DFT results

At the HSE level, a randomly mixed alloy of CuAl0.125In0.875Se2 (I-42d) shows a theoretical band gap of 0.9 eV.

According to r²SCAN+rVV10, RhAt3 (C2/m) has a theoretical band gap of 0.7 eV.

According to HSE, a random alloy of Ag0.633Cu0.367AlO2 (R-3m) has a theoretical band gap of 2.9 eV.

At the HSE level, a randomly mixed alloy of Ba0.369Ca0.631O (Fm-3m) shows a theoretical band gap of 4.1 eV.

At the HSE level, a randomly mixed alloy of Sn0.111Hf0.889Se2 (P-3m1) shows a theoretical band gap of 1.0 eV.

At the HSE level, a randomly mixed alloy of Ni0.5Mg0.5WO4 (P2/c) shows a theoretical band gap of 4.3 eV.

According to r²SCAN, Zr5BN4 (I4/m) has a theoretical band gap of 0.0 eV.

In experiments on SnTaS2 (P63/mmc), the band gap is 0 eV (a metal, no gap). According to r²SCAN, SnTaS2 (P6_3/mmc) has a theoretical band gap of 0.0 eV.

According to HSE, a randomly mixed alloy of Sn0.952Mo0.048S2 (P-3m1) has a theoretical band gap of 1.3 eV.

At the HSE level, a randomly mixed alloy of AgGa0.733Al0.267O2 (R-3m) shows a theoretical band gap of 2.2 eV.

At the r²SCAN level, TiV3O9 (C2/c) shows a theoretical band gap of 0.0 eV.

At the HSE level, a randomly mixed alloy of Zr0.75Ru0.25O2 (P2_1/c) shows a theoretical band gap of 1.9 eV.